DFT results

Compound & Symmetry & Case & Method & ΔE$_f$ [eV atom⁻¹] \\
\hline
MnRuCu3As & Pmc21 & - & r2SCAN & -0.14 \\
ZnAl$_2$S$_4$ (zinc thioaluminate) & Pc & - & r²SCANh & -1.23 \\
LiGdHfO$_4$ & Pnnm & - & r²SCAN+rVV10 & -3.49 \\
IrMo3Te5 & P31m & - & r²SCAN+rVV10 & 0.04 \\
Nb$_2$S$_5$ & P2$_1$/m & - & r²SCAN+rVV10 & -1.05 \\
MgHfAl & P3 & - & r2SCAN & -0.28 \\
PtSe & R-3m & - & LDA & -0.31 \\
LaMnFeCrN$_4$ & P4/nmm & - & r2SCAN & -0.65 \\
Ba2Bi2OSe4 & C2/m & - & r2SCAN & -1.49 \\
LaPrAl$_2$O$_6$ & Pmma & - & r2SCAN & -3.58 \\
CPN$_3$ & P6$_3$/mmc & - & r²SCAN+rVV10 & -0.15 \\
CaZn2O3 & Amm2 & - & r2SCAN & -2.14 \\
Ga$_2$MoSe$_6$ & P2$_1$/c & - & r²SCAN+rVV10 & -0.59 \\
AlSi$_6$ & I4$_1$/amd & - & r2SCAN & 0.11 \\
Ba2SnTcO6 & P4/mmm & - & HSE06 & -2.25 \\
ScNb$_3$Fe$_8$ & P$\bar{3}$m1 & - & r2SCAN & -0.06 \\
MoZn$_5$ & Cmmm & - & r2SCAN & 0.00 \\
BaCu3SbO5 & P2/c & - & r2SCAN & -1.44 \\
Fe$_4$Mo$_2$O$_9$ & P$\bar{1}$ & - & r²SCAN+U & -1.76 \\
Li$_5$Fe$_4$Co$_2$As$_6$ & P4mm & - & r2SCAN & -0.42 \\
YCF$_7$ & P2$_1$ & - & r²SCAN+rVV10 & -3.10 \\
MnSi$_2$Bi & C2/m & - & r²SCAN+rVV10 & -0.14 \\
Hf$_2$VMn$_3$ & P6$_3$/mmc & - & r2SCAN & -0.18 \\
NiZn$_2$Al & Amm2 & non-spin-polarized & r2SCAN & -0.28 \\
PdGa2O3 & R3m & - & r2SCAN & -1.41 \\
Ti$_6$AlC$_4$ & Cmcm & - & r2SCAN & -0.84 \\
LiCa$_3$Ni$_2$N$_3$ & Cccm & - & r2SCAN & -0.76 \\
ScIn$_3$Se$_6$ & I4$_1$/amd & - & r²SCAN+rVV10 & -0.97 \\
CdOI$_2$ & I4/mmm & - & r²SCAN+rVV10 & -0.43 \\
Na2VMnH6 & P4/mnc & - & r²SCAN+rVV10 & -0.21 \\
Ni$_2$MoO$_5$ & P$\bar{1}$ & - & r²SCAN+U & -1.57 \\
MgW$_2$N$_4$ & R$\bar{3}$m & - & r2SCAN & -0.77 \\